* AlBN₂ (P-4m2, no. 115): DFT (PBEsol) effective mass of electrons 0.42 mₑ
* Lu₄Ag₂LiCuS₈ (Cm, no. 8), -1.5% (001) biaxial strain: DFT (PBEsol) (remark: doubtful) effective mass of electrons 0.75 mₑ